r2SCAN+rVV10 with HSE06 band edges predicts that a rhombohedral Bi (0001)/orthorhombic Sb$_{2}$S$_{3}$ (100) Schottky contact (remark: this method failed a lab check: a barrier's change between two metals on one substrate) has an electron barrier of 0.25 eV and a hole barrier of 1.54 eV.
r2SCAN+rVV10 predicts that In(101) on VC(001) (rock salt structure) has a work of separation of 1.25 J/m², a work of adhesion (at most twice the metal's surface energy) of 1.03 J/m², a contact angle of 0 degrees and a spacing of 2.47 Å.
r2SCAN with HSE06 band edges predicts that crystalline NbC on amorphous HfO2 (remark: a learned potential made the glass; doubtful) has a hole barrier of 3.817 eV.
r²SCAN predicts that the Ni$_{2}$Si/Si (111) interface, with Ge segregation has an interface energy of 0.52 J/m².
r2SCAN with HSE06 band edges gives Lu5Si3 on GaN(0001) (remark: this method failed its lab check) an electron barrier of 0.44 eV and a hole barrier of 2.71 eV.
r²SCAN gives the Zr$_{3}$In/CdSe (000$\bar{1}$) interface an interface energy of -0.55 J/m².
r2SCAN with HSE06 band edges predicts that the ZrO$_{2}$/crystalline Mo$_{3}$VN$_{4}$ interface, with 2 interfacial O atoms per nm² (remark: a learned potential made the glass; doubtful) has a hole barrier of 3.595 eV.
r2SCAN+rVV10 gives I-42d CuGaTe2(110) on Fm-3m Cs2ZrCl6(110) a work of separation of 0.12 J/m², a shortest distance across of 3.44 Å and an interface dipole of 0.05 eV.
r2SCAN with HSE06 band edges predicts that the ZrO$_{2}$/crystalline W$_{3}$YN$_{4}$ interface, with 4.5 interfacial O atoms per nm² (remark: a learned potential made the glass; doubtful) has a hole barrier of 3.701 eV.
r2SCAN+rVV10 with HSE06 band edges predicts that rocksaline MgMoN$_{2}$ (10$\bar{1}$2) deposited on kesterite Cu$_{2}$ZnGeTe$_{4}$ (100) has a valence offset (film less substrate) of 0.01 eV and a conduction offset (film less substrate) of 0.90 eV.
r2SCAN+rVV10 gives the α-W (110)/orthorhombic OsP$_{2}$ (001) interface (remark: this method failed a lab check: work of separation) a work of separation of 4.74 J/m².
r2SCAN+rVV10 gives the fluorite-type NiSi$_{2}$ (110)/orthorhombic CaZrO$_{3}$ (010) interface a shortest distance across of 1.69 Å and an interface dipole of 1.34 eV.
r2SCAN+rVV10 gives a Ta (110)/MoN (10$\bar{1}$1) stack a spacing of 1.62 Å.
r2SCAN+rVV10 predicts that the tetragonal Nb$_{3}$B$_{2}$ (110)/orthorhombic YF$_{3}$ (010) interface (remark: this method failed a lab check: work of separation) has a work of separation of 0.99 J/m².
r2SCAN+rVV10 gives P42/mnm RuO2(110) on P4/nmm Ba2OTe(001) a shortest distance across of 2.45 Å and an interface dipole of 1.84 eV.
r2SCAN+rVV10 with dielectric-dependent hybrid r2SCAN band edges gives F-43m CdSe(100) on F-43m InP(100), fit 2 (remark: this method missed its lab check) a conduction offset (film less substrate) of -0.08 eV.
r²SCAN predicts that the ZrAg/Ge (110) interface has an interface energy of -0.99 J/m².
r2SCAN+rVV10 predicts that the SiC (110) (F$\bar{4}$3m)/orthorhombic perovskite NaMgF$_{3}$ (001) interface has a work of separation of 1.99 J/m², a shortest distance across of 1.74 Å and an interface dipole of 2.66 eV.
HSE06 predicts that Cu interstitial at the C54-TiSi$_{2}$(111)/Si(001) interface (impurity sheet density 1.12×10¹⁴ cm⁻²) (remark: another sort of site lies lower; an idealized interface; the same calculation in r2SCAN failed its lab check) has a segregation energy (from the interior of Si) of -1.67 eV, a segregation energy (from the interior of C54-TiSi2) of -1.96 eV, a partition energy (inside C54-TiSi2 less inside Si) of 0.29 eV and a shift of the electron barrier (doped less clean) of 0.09 eV.
r2SCAN+rVV10 predicts that monolayer MoS2 on V(100) (remark: the sheet didn't stay whole) has a unrelaxed work of separation of 4.898 J/m², a spacing of 1.691 Å, a work function of the contact of 3.927 eV and a change of vacuum level on adding the sheet of 1.382 eV.
r²SCAN predicts that the HfO$_{2}$/largely disordered BaIr interface, with 4.5 interfacial O atoms per nm² (remark: a learned potential made the glass) has a work function of the parted electrode of 2.608 eV.
r2SCAN+rVV10 predicts that the SiC (110) (F$\bar{4}$3m)/cubic GeTe (100) interface has a work of separation of 1.47 J/m², a shortest distance across of 2.05 Å and an interface dipole of 0.93 eV.
r2SCAN+rVV10 predicts that a Cu (111)/La$_{2}$SiO$_{5}$ (100) stack (remark: this method failed a lab check: a work of adhesion's change between two substrates) has a work of separation of 0.91 J/m², a work of adhesion (at most twice the metal's surface energy) of 0.91 J/m² and a contact angle of 121 degrees.
r2SCAN+rVV10 with HSE06 band edges gives monolayer MoSi2N4 on HfSiS (remark: this method failed a lab check: a barrier's change between two contacts, against spectra) an electron barrier of 1.18 eV and a hole barrier of 1.197 eV.
r2SCAN+rVV10 gives GaSe/TeO$_{2}$ bilayer a binding energy of 13.48 meV/Å², a spacing of 3.182 Å and an interface dipole of 0.029 eV.
r2SCAN+rVV10 gives Pm-3m YbHg(110) on Fm-3m PbSe(110) (remark: this method failed a lab check: work of separation) a work of separation of 1.32 J/m².
r2SCAN+rVV10 gives single-layer h-BN/AuAl$_{2}$ (111) a unrelaxed work of separation of 0.337 J/m², a spacing of 3.19 Å, a work function of the contact of 4.343 eV and a change of vacuum level on adding the sheet of -0.882 eV.
r2SCAN with HSE06 band edges gives Gd3Si5 on AlSb(001) (remark: this method failed a lab check: a barrier's change between two contacts on one III–V crystal; this method failed a lab check: a barrier's change between two nitrides or other such compounds on Si or Ge; 4f levels left out) an electron barrier of 0.67 eV and a hole barrier of 0.90 eV.
r2SCAN+rVV10 gives the orthorhombic Hf$_{3}$AlN (001)/hexagonal Ti$_{2}$AlC (0001) interface a work of separation of 3.57 J/m², a shortest distance across of 2.69 Å and a contact potential of -0.92 eV.
r2SCAN+rVV10 with HSE06 band edges predicts that a cubic NbN (100)/tetragonal InGaP$_{2}$ (112) [zincblende (110)] Schottky contact (remark: this method failed a lab check: a barrier's change between two metals on one substrate) has an electron barrier of 1.08 eV and a hole barrier of 0.70 eV.
r2SCAN with HSE06 band edges gives the Ni$_{2}$Ga$_{3}$/BAs (001) interface (remark: this method failed its lab check) an electron barrier of 1.48 eV and a hole barrier of 0.28 eV.
r2SCAN with hybrid band edges predicts that the GaN–Al$_{0.5}$Y$_{0.5}$O$_{1.09}$N$_{0.27}$ interface (remark: a learned potential made the glass; this method failed a lab check: barrier for electrons) has an electron barrier of 1.569 eV.